First-principles data

## NaSbBr4 in Pnna
r2SCAN+rVV10 results
volume: 31.6 Å³ per atom

## Mg<sub>2</sub>BiI in R-3m
r2SCAN+rVV10 results
formation energy: -0.60 eV per atom

## LiHg<sub>2</sub> in P6/mmm
isotropic Eliashberg theory in PBEsol results
superconducting temperature by isotropic Eliashberg theory: 2.8 K

## BaPbW<sub>2</sub>O<sub>8</sub> in P2
DD-r2SCANH with spin-orbit coupling results
excess of the least direct gap over the band gap by DD-r2SCANH: 0.20 eV